[DFT (r2SCAN)] hexagonal Sr3GaN3 (space group P63/m, #176): formation energy = -0.81 eV per atom
[DFT (r2SCAN)] monoclinic CuTcF7 (space group C2/c, #15): formation energy = -2.13 eV per atom
[DFT (r2SCAN)] rhombohedral Nb3Ru4In (space group R-3m, #166): formation energy = -0.30 eV per atom
[r2SCAN+rVV10] Ag2TeI8 (space group C2/m): formation energy = -0.10 eV per atom
[DFT (r2SCAN)] orthorhombic CaIn5 (space group Immm, #71): formation energy = -0.27 eV per atom
[DFT (r2SCAN)] Pd4SbTe (space group Cmc21): formation energy = -0.33 eV per atom
[DFT (r2SCAN)] monoclinic Ba2RhGa2 (space group C2/m, #12): formation energy = -0.50 eV per atom
[r2SCAN+rVV10] trigonal CsNaHfBr6 (space group P-31c, #163): formation energy = -1.74 eV per atom
[DFT (r2SCAN)] aragonite CaCO3 (space group Pnma): formation energy = -2.43 eV per atom; vs experiment: formation enthalpy -1207.1 kJ/mol (aragonite, 298 K)
[DFT (r2SCAN)] orthorhombic Na2PbPa2O7 (space group Imm2, #44): formation energy = -2.90 eV per atom
[DFT (r2SCAN)] tetragonal Y2Cu3Zn5 (space group P-4m2, #115): formation energy = -0.28 eV per atom
[DFT (r2SCAN)] monoclinic SrTaO2N (space group Cc, #9): formation energy = -2.68 eV per atom
[DFT (r2SCAN)] hexagonal LaPt2Al3 (space group P6/mmm, #191): formation energy = -1.05 eV per atom
[r2SCAN+rVV10] monoclinic C6H4BrNO2Pb (space group C2/c, #15): formation energy = -0.39 eV per atom
[DFT (r2SCAN)] orthorhombic MoNi6Sb (space group Pmm2, #25): formation energy = -0.03 eV per atom
[DFT (r2SCAN)] monoclinic PdPt2Ag6 (space group C2/m, #12): formation energy = 0.00 eV per atom